With r2SCAN, we obtain for V2AsN (P63/mmc) a reflectance (450 nm) of 50 %, a reflectance (550 nm) of 59 %, a reflectance (633 nm) of 57 % and a reflectance (650 nm) of 57 %.
Calculations on Pt4AgZn5 (P4/mmm) with r2SCAN yield a reflectance (450 nm) of 49 %, a reflectance (550 nm) of 59 %, a reflectance (633 nm) of 64 % and a reflectance (650 nm) of 64 %.
With r2SCAN, we obtain for Zr2Rh6C (Fm-3m) a reflectance (450 nm) of 54 %, a reflectance (550 nm) of 49 %, a reflectance (633 nm) of 53 % and a reflectance (650 nm) of 54 %.
With r2SCAN, we obtain for Pd6SnBi2 (I4mm) a reflectance (450 nm) of 61 %, a reflectance (550 nm) of 66 %, a reflectance (633 nm) of 67 % and a reflectance (650 nm) of 67 %.